Calculated properties

LaHoSiO4Te (space group Pbcm) by DD-r2SCANH (remark: 4f levels left out) -> calculated band gap 3.38 eV
SnGe4Si3 (space group P-43m) by the study of doping limits (r2SCAN+rVV10, against HSE06's band edges) -> p-type doping limit above the valence-band top -1.55 eV, n-type doping limit below the conduction-band bottom -0.65 eV
Tl2SrO2 (space group P63mc) by rev-vdW-DF2 -> energy of formation -1.60 eV/atom
RbIn3As2Te2 (space group I-4m2) by r2SCAN+rVV10 -> volume 32.6 Å³/atom
SrRhGe3(100) surface (space group I4mm) by r2SCAN (remark: on (100), with the saddle 0.26 eV below the gas) -> barrier to splitting gaseous H2 in r2SCAN 0 eV
Nb14C6NTe7Se7 (space group P3) by r2SCAN+rVV10 -> volume 18.5 Å³/atom
Si3As2H6 (space group I213), neutral V_Si, Si-rich regime by r2SCAN -> defect formation energy 0.57 eV
ReAlSi (space group I41/amd) by r2SCAN -> energy of formation -0.47 eV/atom
Nb2PSe2 (space group R3m) by r2SCAN -> bulk modulus 44 GPa
V2O5 (vanadia) (space group I-4) by r2SCAN+U -> density 3.71 g/cm³, energy above competing phases 64 meV/atom; vs measured: V2O5 (Pmmn): density = 3.37 g/cm³ (298 K)
LaCuAs2(102) surface (space group P4/nmm) by r2SCAN+rVV10 -> surface energy 1.07 J/m2
ZrZn4(100) surface (space group Fm-3m) by r2SCAN -> work function 4.00 eV
Li2PtGa (space group P63/mmc) by r2SCAN -> net moment 0.00 μB/atom
Th5Pt2In4 (space group Pbam) by r2SCAN -> density 11.35 g/cm³, energy above competing phases 23 meV/atom, cohesive energy 5.36 eV/atom, states at Fermi level 0.66 per eV per atom
Cs2Ni5Mn2Al2O14 (space group P-1) by r2SCAN+U+rVV10 -> volume 12.9 Å³/atom
MgInGaS4 (space group P4122) by r2SCAN+rVV10 -> shear modulus 38 GPa, Young's modulus 99 GPa
CoSn4 (space group Ccce) by r2SCAN -> volume 22.4 Å³/atom
MgIr3O6(12-1) surface (space group P21) by r2SCAN -> surface energy 1.58 J/m2
Mg2CdS3 (space group P3m1) by r2SCAN -> calculated band gap 2.29 eV
CoAl2 (space group Fd-3m) by r2SCAN -> volume 13.0 Å³/atom
Ti5AlSn3 (space group Pnma) by r2SCAN -> net moment 0.00 μB/atom
BaMg2(AsO4)2 (space group R-3) by r2SCAN -> net moment 0.00 μB/atom
Ni5CuGe3 (space group P63/mcm), (11-22) surface, no spin by r2SCAN -> work function 4.78 eV
Be3TeSe2 (space group P3m1) by r2SCAN+rVV10 -> net moment 0.00 μB/atom
SrCuP (space group P63/mmc) by r2SCAN+rVV10 -> density 4.93 g/cm³, energy above competing phases -125 meV/atom, cohesive energy 4.17 eV/atom
Ge7Se12Cl4 (space group P-4) by r2SCAN+rVV10 -> density 4.21 g/cm³, energy above competing phases 4 meV/atom, cohesive energy 3.36 eV/atom
wurtzite zinc telluride by r2SCAN+rVV10 (remark: no self-trapped carrier was found) -> hole self-trapping energy 0.00 eV
Nb3Ru(111) surface (space group Fm-3m) by r2SCAN -> surface energy 2.91 J/m2
MgZnO2 (space group Pna21) by the RPA on the rivals' mixture (on r2SCAN's orbitals) -> energy above the rivals' mixture by the RPA 55 meV per atom
cubic molybdenum monocarbide (space group Fm-3m) by r2SCAN -> energy of formation 0.16 eV/atom; vs measured: MoC (simple hexagonal, P-6m2): formation enthalpy = -8.4 kJ/mol (298 K)
Bi2Pt2AuTe4 (space group P-3m1) by r2SCAN+rVV10 -> shear modulus 21 GPa, Young's modulus 57 GPa
Ru2AlGe (space group Fm-3m) by RPA on RPBE's orbitals, for r2SCAN's lowest face -> surface energy by the RPA 2.18 J/m²